Simulation summary

Within r2SCAN+rVV10, the reaction O-H* + Zr(NMe2)4 → O-Zr(NMe2)3* + HNMe2 (first ligand exchange) on Ge(100)-(2×1), with one OH and one H on each dimer, and every OH on the same side of the row (1.28 nm² cell) is found to have a new Zr-O bond length in the product of 2.00 Å.